Computed values

Crystal & Case & Theory & Remark & Result \\
\hline
t-HfO$_2$ (101) slab in vacuum (P42/nmc, 5 cation layers) & indexed with a = 3.6 Å, b = 3.6 Å, c = 5.2 Å, 1 × (O → 2 F) per 45 Å² surface cell on each side & r²SCAN+rVV10 & not checked against measurements; the bare film is only metastable; it may have no barrier to the lower form; only metastable & total-energy change per oxygen atom of the bare film replaced by 2 F, with uptake of HF and release of H$_2$O (exothermic if negative) -2.657 eV; IP − IP_bare (each from the bulk valence band edge and averaged over both faces) 0.76 eV \\
vacuum-separated Hf$_{0.5}$Zr$_{0.5}$O$_2$ (010) slab containing 6 cation planes and constructed from the non-centrosymmetric orthorhombic structure (space group Pca2_1) & c as the polar axis, Hf and Zr alternating plane by plane, 1 O removed from each face of the 27 Å² slab cell with 2 Cl added for each one & r²SCAN on r²SCAN+rVV10 geometries & not checked against measurements; the bare film is only metastable & total-energy change per oxygen atom of the bare film replaced by 2 Cl, with uptake of HCl and release of H$_2$O (exothermic if negative) -1.440 eV \\